Calculated properties

Mo [Im-3m], cleavage on the (211) plane, cut between atomic planes 1.29 Å apart / r2SCAN / rigid separation energy (at a rigid opening of 1.05 Å) 3.338 J/m² / rigid separation energy (at a rigid opening of 1.4 Å) 4.371 J/m² / rigid separation energy (at a rigid opening of 1.9 Å) 5.354 J/m² / rigid separation energy (at a rigid opening of 2.6 Å) 6.161 J/m² / rigid separation energy (at a rigid opening of 3.6 Å) 6.667 J/m² / rigid separation energy (rigidly separated, far apart) 6.905 J/m²
beta-silicon nitride [P63/m], Si-site Os, net magnetization 2 μB (q = -4), 1 μB (q = -5), metastable geometry for q = -5 / HISS (remark: one charge is never the lowest (negative U); the spin is unsure; an unsure charge correction; this method missed its lab check) / transition level above valence band (-4/-5) 5.90 eV / transition level below conduction band (-4/-5) 0.73 eV
Mo(CO)6 on unpassivated TiN(100), associative (non-dissociative) adsorption at 0.86 nm⁻² / r²SCAN+rVV10 / deformation energy of the surface 0.93 eV / deformation energy of the adsorbate 1.93 eV / interaction energy of the deformed adsorbate and surface -4.51 eV / nonlocal dispersion term of the adsorption energy -0.74 eV
alpha-quartz silica, Na in an interstitial position, net magnetization 1 μB (q = 0), 0 μB (q = -1), metastable geometry for q = 0 / DD-r²SCAN (remark: one charge is never the lowest (negative U); such values missed their lab check) / vertical emission energy if radiative (electron capture at charge 0) 0.71 eV / vertical photoionization energy (electron release from charge -1) 6.19 eV / vertical emission energy if radiative (hole capture at charge -1) 4.39 eV / vertical photoionization energy (hole release from charge 0) 9.87 eV
substitutional N on the O site in amorphous Ga-Zn-O (Ga:Zn = 2:1), on a threefold-coordinated O site with Ga neighbors at 1.86, 1.92 and 2.02 Å in the pristine host / HSE06 (relaxed in HSE06) (remark: a learned potential made the glass; not checked against measurements, and a related check on crystals missed; one site in one model) / reaction energy of filling the O vacancy (negative if favourable) (from ½N2, charge 0 when empty and -1 when filled, Fermi level at the conduction band minimum) -0.94 eV / reaction energy of filling the O vacancy (negative if favourable) (from ½N2, charge +2 when empty and -1 when filled, Fermi level at the conduction band minimum) -1.39 eV
the gas-phase dissociative electron attachment e⁻ + InMe2(OSiH3) → InMe(OSiH3) + CH3⁻ / PBE0-D3(BJ)//ωB97X-D3(BJ) (remark: not checked against measurements) / thermochemical threshold energy at 0 K 2.61 eV
gaseous RuBr(CO)4, name: bromotetracarbonylruthenium / ωB97M-V//ωB97X-D3(BJ) / Ru 4d share of the orbital emptied by vertical ionization 43 % / C 2p share of the orbital emptied by vertical ionization 18 % / C 2s share of the orbital emptied by vertical ionization 13 % / Br 4p share of the orbital emptied by vertical ionization 11 % / O 2p share of the orbital emptied by vertical ionization 8 % / share of the orbital emptied by vertical ionization that lies outside the free atoms' occupied shells 5 %
bare W(110), reaction Ta(NMe2)5 → Ta(NMe2)4* + NMe2* (Ta(NMe2)5 = pentakis(dimethylamido)tantalum) at a full inhibitor layer of (dimethylamino)trimethylsilane (bound by SiMe3(NMe2) → SiC5H14N* + ½ H2; 2.0 per nm²), less one molecule per cell,, 1.48 nm² cell / optB88-vdW//r²SCAN+rVV10 (remark: not checked against measurements; its electronic state is in doubt; the top may be a constrained point on the way into the layer) / activation barrier (from the adsorbed state) 1.07 eV
a-InGaZnO4 (low density, 5.24 g/cc), O atom (bonded to 1 In and 2 Ga; 2.76 Å from the defect) at an O vacancy holding one H (charge -1; as H on metal; the missing O was bonded to 1 In, 1 Ga and 1 Zn; nearest metals Ga at 1.7 Å, Zn at 1.9 Å, Zn at 2.9 Å, In at 3.2 Å and In at 3.6 Å) / LAK on r²SCAN geometries (remark: such values missed their lab check; a learned potential made the glass; it may ionize in a larger cell; metals trap two of the electrons, and in HSE06 such forms are almost never as stable as charge +1) / quadrupole coupling C_Q of ¹⁷O 4.93 MHz
the gas-phase dissociative ionization e⁻ + O2CH → CO2⁺ + H + 2 e⁻, parent molecule: the neutral radical of the formato ligand / ωB97M-V//ωB97X-D3(BJ) (remark: not checked against measurements) / thermochemical threshold energy at 0 K 13.13 eV
Cu substituting for Ta in amorphous Cu50Ta50, averaged over the different sites / RPBE on r²SCAN geometries (remark: not checked against measurements; a learned potential made the glass; only 2 sites gave a value; sites were chosen for an easy hop of the host's atom) / binding energy to a neighbouring Ta vacancy (positive if they attract) -0.15 eV / barrier to hop into a neighbouring Ta vacancy 0.37 eV
Ir(CH2CHCH2)3 + O → Ir(CH2CHCH2)2 + CH2CH(CH2)O reaction with all species adsorbed on Ir(211) / optB88-vdW//rev-vdW-DF2 (remark: the same calculation in rev-vdW-DF2 missed its lab check; the path may rise further; a much lower path may exist; only an estimate, as no saddle converged; further bonds break past the saddle) / activation barrier from the separately adsorbed reactants 5.37 eV